We ran r2SCAN+rVV10 on the tetragonal phase of Hf0.5Zr0.5O2 (space group P42/nmc) with N and F substituted on 3.12% and 3.12% of the anion sites, respectively (cell and ions relaxed to zero stress, single Hf16Zr16O60N2F2 SQS cell) (remark: the tetragonal cell is distorted, and is tetragonal only on average) and found that its density is 8.240 g/cm³ and its effective polar phonon frequency is 227 cm-1.